Computed values

We ran PBEsol on GeSi4C5 (P3m1, no. 156) and found that its birefringence Δn (ne − no) is 0.049.
We ran PBEsol on SbNO (Cc, no. 9) (+1% biaxial strain in the (001) plane, other dimensions held) and found that its elastic strain energy is 0.579 meV/atom and its half-trace of the in-plane stress tensor (compression negative) is 0.457 GPa.
We ran r2SCAN on GeSiO4 (Cmmm, no. 65) and found that its cell length a is 6.047 Å, its lattice parameter b is 6.112 Å, its cell length c is 2.776 Å, its theoretical density is 5.332 g/cm^3 and its average nearest-neighbor distance is 1.804 Å.
We ran r²SCAN+SOC on AgAu5 (Cmmm, no. 65) (+1% uniaxial strain along [010]) and found that its density of states N(E) averaged over approximately EF ± 0.2 eV is 0.273 states/eV per atom.
When LaTiIr2Ga (I-4m2) is calculated with vdW-DF-cx, the average volume per atom is 19 A^3/atom.
We ran MS-B86bl on cubic tetranickel nitride (+1.2% biaxial strain in the (001) plane) (remark: doubtful: the cells may be in different spin or electronic states, so their differences needn't come from the stated change) and found that its density of states N(E) averaged over approximately EF ± 0.2 eV is 1.407 states/eV per atom, its electron spin polarization in an energy window around EF is -55.77 % and its largest on-site spin moment is 0.851 μ_B.
When NdKTe2 (R-3m, no. 166) is calculated with BEEF-vdW, the largest on-site spin moment is 3.033 μ_B.
When Zn4MoTa (F-43m, no. 216) is calculated with SevenNet-0 (machine-learned potential), the lowest ω_opt(Γ) (< 0 if imaginary) is 12.20 1/cm.